Calculated properties

1. a-InGaZnO4 (cooling rate 3 K/ps), In atom (neighbours O at 2.07, 2.08, 2.15, 2.19 and 2.30 Å; nearest metal Ga at 3.04 Å; 4.04 Å from the defect) at an O vacancy (charge +1; the missing O was bonded to 1 In, 1 Ga and 1 Zn; nearest metals Ga at 1.9 Å, In at 2.1 Å, Zn at 2.2 Å, Ga at 3.6 Å and Ga at 3.7 Å): HSE06 on r2SCAN geometries (remark: a learned potential made the glass; this form is never the stable one in HSE06) integrated s spin density within the atom's PAW sphere 0.002 electrons, p component of the local spin magnetization in the PAW sphere 0.000 electrons, local d spin magnetization in the PAW sphere 0.000 electrons
2. amorphous In-Ga-O with In:Ga = 1:2, O atom (neighbours Ga at 1.79 Å (which has 3 O), In at 2.12 Å (5 O), In at 2.22 Å (7 O); 2.72 Å from the defect) at an O vacancy (charge +1; the missing O was bonded to 2 Ga; nearest metals Ga at 1.7 Å, Ga at 1.9 Å, Ga at 2.6 Å, In at 3.3 Å and In at 3.6 Å): DFT (r2SCAN) (remark: a learned potential made the glass; this form is never the stable one in HSE06) integrated s spin density within the atom's PAW sphere 0.005 electrons, p component of the local spin magnetization in the PAW sphere 0.075 electrons